Computed values

CaNi2SiAs(100) slab in I4mm, thickness t = 7.9 Å by r2SCAN-L -> D(E) averaged from about 0.2 eV below to about 0.2 eV above E_F 0.601 states/eV per atom